At the DFT (r2SCAN) level, an O vacancy near the interface of orthorhombic Hf0.5Zr0.5O2(100) on amorphous Al2O3 (0.0 Å into the amorphous Al2O3 from interface 1) (remark: one site in one model; the glass itself may hold the carrier; the same calculation in HSE06 missed its lab check) shows a (+1/0) charge transition level above the VBM of orthorhombic Hf0.5Zr0.5O2 of 3.74 eV.
At the DFT (r2SCAN) level, O interstitial defect in the vicinity of the orthorhombic Hf0.5Zr0.5O2(100)/a-SiO2 interface (in a-SiO2, 0.8 Å from interface 2, nearest neighbours 1 O + 1 Si (q = +2) and 1 Hf + 2 Si (q = -2)) (remark: one site in one model; not converged with the cell's size; the same calculation in HSE06 missed its lab check) shows a (0/-2) charge transition level above the VBM of orthorhombic Hf0.5Zr0.5O2 of 1.99 eV.